At the r²SCAN on HSE06 geometries level, the Mn_Ga-Sc_Ga associate in wurtzite gallium(III) nitride (No. 186) (charge 0, spin 2, about Cs symmetry, nucleus: Ga with 4 N at 1.93 to 1.96 Å, 3.22 Å from the atom with the most spin, mean of 2 alike) (remark: the isotropic part lacks core polarization; in a test radical the isotropic part was over 25% off the all-electron value) shows a gallium-69 contact hyperfine constant of 22.8 MHz and a dipolar hyperfine coupling T(⁶⁹Ga) (A∥ = A_iso + 2T) of 1.52 MHz.